Calculated properties

- Pd5NiGe4 in Pm: SevenNet-l3i5 (machine-learned potential) volume 15.8 Å³/atom
- cobalt nickel arsenide (Co₂Ni₉As) in P4/mmm, tetragonal: GGA-PBEsol volume 10.6 Å³/atom
- ordered WSe₁.₂₅Te₀.₇₅ in Cm, monoclinic, +1.2% [010] uniaxial strain: rev-vdW-DF2 calculated band gap 0.85 eV
- intermetallic MgNiGa in I4mm, tetragonal, in the unit cell of MgPdGa: MS0 calculated band gap 0.00 eV
- intermetallic CaPt₂Au₄ in I4/mmm, tetragonal, +2.4% [110] uniaxial strain: rev-vdW-DF2 density of states within about 0.2 eV of the Fermi level 0.415 states/eV per atom
- strontium sulfide (SrS) in Pm-3m, cubic, under an applied pressure of 1.5 GPa: HSE06 calculated band gap 2.67 eV; vs observed: SrS (rock salt, Fm-3m) at ambient pressure: band gap 4.3 eV (indirect)
- NaSnAs in P63mc: GGA-PBEsol energy of formation -0.32 eV/atom
- lanthanum copper fluoride (LaCuF₄) in P4/mmm, tetragonal: r²SCAN (remark: without LO-TO splitting) top optical phonon 387 cm-1
- ordered In₀.₈Al₀.₂As₀.₄Sb₀.₆ in Imm2, orthorhombic: PET-MAD-S 1.6 (machine-learned potential) energy of formation -0.29 eV/atom
- Ti5MnRh4 in P4/mmm: HSE03 calculated band gap 0.00 eV
- CoCu2Al4 in Cmmm: PET-OMat-S (machine-learned potential) energy of formation -0.33 eV/atom
- Zr4IrRh3As4 in P-43m: GGA-PBEsol (remark: doubtful) mean electronic relative permittivity 17.00, long-wavelength refractive index (mean over directions) 4.124